Calculated properties

| formula | symmetry | system | functional | remark | result |
|---|---|---|---|---|---|
| bare (0001)-oriented Ru | - | band of the antisymmetric Ru-O stretch of O bonded to C and three Ru (mixed with the skeletal bend at Ru bonded to O and 9 Ru; 2 modes per cell) at the reacting site before the step OMe* → O* + CH3* (earlier: OMe is adsorbed alone), 1.0 nm² cell | r²SCAN+rVV10 | not checked against measurements | IR intensity per cell from the dynamic dipole normal to the surface 0.0 km/mol |
| amorphous In-Ga mixed oxide with a molar In-to-Ga ratio of 1:2 | - | O atom (neighbours Ga at 1.87 Å (which has 4 O), Ga at 1.88 Å (4 O), Ga at 1.97 Å (4 O)), defect-free, quenched sample 8, 1 eV broadening, energy scale calibrated to ZnO's measured peak | r²SCAN with a full core hole | not checked against measurements; a learned potential made the glass | O K-edge XAS peak cross-section (1st of 2 peaks) 1.69 Mb; O K-edge XAS intensity at the top of peak 2 of 2 (as a cross section) 0.40 Mb |
| NH2 on Br-precovered Mo(321) (7.2 Br/nm²) | - | 1.11 nm² cell | optB88-vdW//rev-vdW-DF2 | the same calculation in rev-vdW-DF2 missed its lab check on clean surfaces | E_f (vs. NH3(g), H2(g)) -1.22 eV; weakening of adsorption relative to the clean surface (positive if weaker) 0.52 eV |
| free-standing Hf0.5Zr0.5O2 slab (parent phase: monoclinic P21/c, orientation: (-111), cation layers: 6) | - | Hf and Zr in alternate planes, bare, doped with 2 Dy for Hf and 1 O vacancy per 44 Å² cell, dopants in the middle layers | PBEsol on r²SCAN+rVV10 geometries | not checked against measurements | incorporation energy per Dy dopant from C-type Dy2O3, with monoclinic HfO2 as by-product 0.656 eV per Dy; magnitude of the doping-induced change in the vacuum-level step 0.12 eV |
| three-step thermal ALD of NiSi on Ni,Si-terminated NiSi (010) (b < a < c) with Ni(PF3)4 first, Si2Cl6 second and H2 third | - | doses: 10 Pa for 2 s then 100 Pa for 10 s then 100 Pa for 10 s, with 5 s purges | a mean-field microkinetic model on r²SCAN+rVV10//rev-vdW-DF2 (worse than guessing on published processes) | this model missed its lab check; no growth of NiSi; that may be false, as this functional puts deposition too far uphill | net Ni growth per cycle at 400 °C 0.00 atoms/nm²; net Si growth per cycle at 400 °C 0.031 atoms/nm² |
| Cl-doped cubic SrTiO3 (Pm-3m) with 4.17% of the O sites substituted (2.1×10²¹ cm⁻³) | - | periodic array of neutral dopants, at the undoped r2SCAN lattice, no spin-orbit coupling | TASK on r²SCAN geometries | not checked against measurements; forms that distort the whole host were lower | rigid-band EF − E_CBM of the pure host at equal electron concentration 0.203 eV; D(EF) for rigid bands of the pure host at matched electron density 1.7e+22 per eV per cm³ |
| the reaction Me-amd* → CH3NC(CH3)NCH2* + H* on Al-terminated NiAl(100) | - | Me-amd: N,N'-dimethylacetamidinate | optB88-vdW//rev-vdW-DF2 | not checked against measurements | ΔEr (each adsorbed species calculated separately) -0.21 eV |
| the reaction CO* → C* + O* on Al/Co-terminated CoAl(110) | - | - | harmonic transition-state theory on optB88-vdW//rev-vdW-DF2 | the same calculation in rev-vdW-DF2 missed its lab check on barriers | log10 of the reverse rate coefficient in s⁻¹ per surface site at 300 °C, for unit coverages of the reacting species -1.9 |
| aluminium | Fm-3m | isolated [110] nanowire with a diameter of 2.66 nm, made, 99 atoms per repeat, 300 K, current along the wire | RPBE on rescaled r²SCAN geometries | not checked against measurements | ballistic conductance for a Fermi level shift of +0.1 eV 64.6 G₀ |
| hydroxylated α-Al2O3(0001) slab carrying 15.3 bridging OH groups per square nanometer of surface | - | C atom (in C10H24N3W; bonded to 3 H and C; one of 6 alike) of the adsorbed product of the step O-H* + W(NtBu)2(NMe2)2 → O-W(NtBu)2(NMe2)* + HNMe2, coverage 0.73 per nm² | HSE06 ΔSCF on r²SCAN+rVV10 geometries | its lab check passed, but had no case like this; the product may have lower forms | binding energy Eb of the carbon 1s level with respect to the vacuum level of the surface without adsorbates (calibrated to one measured line) 288.59 eV |
| amorphous Ga-Zn mixed oxide with a molar Ga-to-Zn ratio of 5:1 | - | Ga atom (bonded to 4 O; 3.31 Å from the defect) at an O vacancy holding two H (charge 0; as two H on metals; the missing O was bonded to 3 Ga; nearest metals Ga at 1.7 Å, Ga at 1.9 Å, Ga at 2.3 Å, Ga at 3.3 Å and Ga at 3.4 Å) | DFT-r2SCAN | not checked against measurements; a learned potential made the glass; with the core hole its sign may differ | Ga 1s binding energy shift in the initial-state approximation, relative to the Ga mean in the pristine film 0.34 eV; Ga 1s binding energy shift in the initial-state approximation, relative to the same atom without the defect -0.05 eV |
| nitrogen on the oxygen site near the interface of a-SiO2 on a-InGaZnO4 | - | 5.5 Å into the amorphous SiO2 from interface 1, at a site bonded to 2 Si | TASK | one site in one model; the same calculation in HSE06 missed its lab check | (0/-1) charge transition level above the VBM of amorphous InGaZnO4 1.96 eV |
| 3-layer stack of α-In2Se3 (fourfold side down) in AbBcA CaAbC BcCaB stacking | - | sites lettered from the bottom, anions in capitals | rev-vdW-DF2 | not checked against measurements; rough, as the gap is nearly or fully closed | E_VBM − E_vac (top side) -6.481 eV; conduction band minimum relative to the top vacuum level -6.563 eV |
| precursor complex for the gas-phase SiH2I2 + SiHCl → SiH2ClSiHI2 insertion | - | singlet | r²SCAN-D4//ωB97X-D3(BJ) | not checked against measurements | enthalpy at 298 K with respect to the infinitely separated reactants -35.4 kJ mol⁻¹ |
| diamond-cubic germanium | - | S_Ge-C_Ge pair, net spin 1 μB at charge +1 and 0 μB at charge 0 | HSE06 + one-dimensional multiphonon theory | such values missed their lab check badly, and real capture can be far faster | direct NMP hole capture cross section, 300 K, charge state 0 6.4e-15 cm²; direct NMP hole capture cross section, 150 K, charge state 0 3.8e-15 cm²; direct NMP hole capture cross section, 450 K, charge state 0 8.3e-15 cm²; hole capture coefficient Cp at room temperature by direct multiphonon capture, initial charge state 0 1.2e-07 cm³/s; activation energy of the hole capture cross section near 300 K for charge state 0 0.02 eV |
| Ti-site-substituted BaTiO3 in the perovskite structure (1 C per 8 f.u.) | - | stress-free, space group R3m, pseudocubic axes a ≤ b ≤ c | PBEsol on r²SCAN+rVV10 geometries | not checked against measurements; functionals give different forms of the perovskite cell | mean Born effective charge Z*aa of C 2.57 e; bb component of the Born effective charge tensor averaged over C sites 2.57 e; average Born effective charge of C along the c axis 2.57 e; mean Born effective charge Z*aa of O -2.70 e; bb component of the Born effective charge tensor averaged over O sites -2.70 e; average Born effective charge of O along the c axis -2.70 e |
| diamond(111), with one H on each top C atom, after adsorbing 18.3 O per nm² | - | removal of one surface atom as C(g), 0.88 nm² cell | RPBE//r²SCAN+rVV10 | not checked against measurements; an upper bound | ΔE_removal at the most favorable site found, with any ligands drawn from the surface 10.79 eV |
| titanium diboride | P6/mmm | vacancy-assisted niobium migration, on Ti's site, paired with a vacancy of Ti | optB86b-vdW on r²SCAN geometries | not checked against measurements; activation energies built on it missed their lab check | migration energy in the (001) plane 7.20 eV; upper bound on the migration barrier for three-dimensional diffusion 10.42 eV; highest transition-state energy among the impurity hops, referenced to the ground-state impurity–vacancy complex 7.20 eV |
| hydroxylated hexagonal La2O3(0001), with 10.0 OH per nm² | - | etch step *La + *OH + HCl(g) → *La-Cl + H2O(g) (HCl turning OH into H2O), 1.20 nm² cell | r²SCAN+rVV10 | the surface has many forms, and lower ones may exist; the surface is metastable, as it has a lower form | pre-reaction highest occupied energy level of the slab with respect to vacuum -4.61 eV; LUMO level of the slab before the etch step (E_vac = 0) -0.85 eV; highest occupied energy level of the slab relative to vacuum after the reaction step and removal of any gaseous product -4.85 eV; slab LUMO energy vs. vacuum after reaction, with any gas-phase product removed -0.92 eV |
| aqueous-phase scission of the silicon–oxygen bond in Si(OSiH3)(OH)2-OH (a molecular model for SiO2) by the H2F3⁻ ion | - | 3 further explicit waters, etchant at 1 mol/L, an alternative to the lowest path found, associative path | r²SCAN-D4/SMD//B3LYP-D4 | this method missed its lab check | largest free energy barrier at 25 °C measured from the reactants or any preceding minimum 39.9 kJ mol⁻¹ |
| hydrogen-terminated silicon (111) surface with a single hydrogen atom on every outermost silicon atom | - | ordered monolayer of the alkene C8H7F9 (Si-H* + R-CH=CH2 → Si-CH2CH2R*, R = 1H,1H,2H,2H-perfluorohexyl) | optB88-vdW on rev-vdW-DF2 geometries | not checked against measurements; a small difference, which magnifies errors | reaction energy ΔEr per molecule inserted into the monolayer (from 2.23 to 2.61 molecules/nm², negative if downhill) -2.1 eV; reaction energy ΔEr per molecule inserted into the monolayer (from 2.61 to 3.13 molecules/nm², negative if downhill) -2.3 eV |
| amorphous 3:2:1 indium-gallium-zinc oxide | - | O atom (neighbours Ga at 1.84 Å (which has 4 O), Ga at 2.00 Å (5 O), Zn at 2.05 Å (4 O), Zn at 2.18 Å (5 O)), defect-free, quenched sample 7 | HSE06 ΔSCF on r²SCAN geometries | not checked against measurements; a learned potential made the glass | O 1s binding energy relative to the average for oxygen in the defect-free film 0.06 eV |
| an extra Ir atom in amorphous Y2O3 | - | charge +1, Fermi level at mid-gap, mean over cells' lowest sites | HSE06 on r²SCAN geometries | not checked against measurements; a learned potential made the glass; the glass settled further in some cells | solution energy relative to a free Ir atom -5.17 eV |
| bare wurtzite ZnO(10-10) | - | ordered monolayer of the carboxylic acid C19H38O2 (R-COOH → RCOO* + H*, R = octadecyl, H* on a surface anion), 2.98 molecules per nm², 1 per cell | rev-vdW-DF2 | - | number of tail bonds in the gauche conformation 0 per cell; mean number of adsorbate–substrate bonds 2 per molecule; bond length ⟨r(O_mol–Zn_surf)⟩ 2.01 Å |
| fragmentation of adsorbed SiH2I2 into adsorbed SiH2I and one iodine adatom on the Si-terminated (112) face of tetragonal WSi2 with silicon predeposited at an areal density of 14.5 atoms/nm² | - | 1.24 nm² cell | RPBE//rev-vdW-DF2 | an adsorbed state may be short-lived; the barrier may be far too high, as the path may not begin at the reactant's lowest pose; the search may have missed a lower arrangement of the layer | reverse Ea relative to isolated adsorbed products 1.39 eV |
| amorphous HfF4 (a-HfF4) | - | ligand transfer F* + Si(CH3)3(NMe2) → NMe2* + SiF(CH3)3, which hands NMe2 to a top Hf atom (originally bonded to 6 F), 1.39 nm² cell | r²SCAN+rVV10 | one site of one small amorphous model | TS Bader partial charge on the reacting F atom -0.83 e; TS Bader partial charge on the reacting Hf atom 2.83 e; TS Bader partial charge on the reacting Si atom 2.94 e; TS Bader partial charge on the reacting N atom -1.29 e |
| (2×1)-reconstructed Si0.5Ge0.5(100) surface with each dimer atom terminated by one fluorine atom | - | etch step H(g) → H (on the site's neighbour Si), with the surface's Si-Si parted (the first reaction of H• near the Si-Si back bond of (*Ge)(*GeF)(*Si)SiF), near the site: one Si that starts bonded to Si at 2.35, Si at 2.36, Si at 2.37 and Ge at 2.40 Å, 1.22 nm² cell | rev-vdW-DF2//r²SCAN+rVV10 | not checked against measurements; one random arrangement of the alloy | reaction energy from separated reactants to product -1.13 eV |
| bare tetragonal SrTiO3(001), TiO2-ended | - | ordered monolayer of the phosphonic acid C10H6F17O3P (R-PO(OH)2 → RPO3H* + H*, R = 1H,1H,2H,2H-perfluorodecyl, H* on a surface anion), 3.3 molecules per nm², 1 per cell | r²SCAN+rVV10 on rev-vdW-DF2 geometries | this kind of calculation missed its lab check; such changes were mostly too negative | work function shift ΔΦ on coating (vacuum-level step, excluding band bending) 1.06 eV |
| In–P bond oxidation in In(OH)2(H2O)-PH2 (InP cluster model) by aqueous H2O2 | - | 6 further explicit waters, etchant at 1 mol/L, multistep oxidation | r²SCAN-D4/SMD//B3LYP-D4 | this method missed its lab check; includes the metal's uptake of water; the metal may hold too few waters | ΔG of the reactant complex vs. separated reactants (25 °C) -34.7 kJ mol⁻¹; Gibbs activation energy ΔG‡ of TS1 measured from the separate reactants (2 H transfers with formation of the In-O bond, 25 °C) -8.8 kJ mol⁻¹; ΔG(INT) relative to isolated reactants (bond unbroken, new metal-bound group other than H₂O, T = 25 °C) -27.4 kJ mol⁻¹; relative free energy ΔG of transition state 2 (P–O formation with rupture of In–P and O–O) at 25 °C with the separated reactants taken as zero 26.5 kJ mol⁻¹; free energy of the product complex with respect to the isolated reactants at 25 °C -344.9 kJ mol⁻¹ |
| beta-ZrF4 (-111) | - | reaction ZrH* + 3 F* → Zr vacancy + ZrHF3(g) at a top Zr atom (originally bonded to 6 F), 1.80 nm² cell | rev-vdW-DF2//r²SCAN+rVV10 | not checked against measurements | etch product desorption energy 2.00 eV |
| zinc blende indium(III) phosphide | F-43m | Ta_In center, in its lowest form at each charge | DD-r²SCAN | - | ε(+/0) − Ev 0.91 eV; pressure coefficient of the (+1/0) transition level relative to the valence band maximum -9 meV/GPa; pressure coefficient of the (+1/0) transition level relative to the conduction band, as depth below the CBM 96 meV/GPa |
| wurtzite GaN | P63mc | O on N's site next to a vacancy of N, charge +1, spin 1/2, about Cs symmetry, nucleus: Ga with 2 N at 1.96 Å and 1 O at 2.10 Å, with the most spin | r²SCAN on HSE06 geometries | the isotropic part lacks core polarization; in a test radical the isotropic part was over 25% off the all-electron value | gallium-69 contact hyperfine constant 1813 MHz; axial hyperfine coupling constant b of ⁶⁹Ga (with A∥ = a + 2b) 41.8 MHz |